Computed values

the gas-phase dissociation InMe(NH2)⁺ → InMe⁺ + NH2; ωB97M-V//ωB97X-D3(BJ) (remark: not checked against measurements); dissociation energy at 0 K 2.85 eV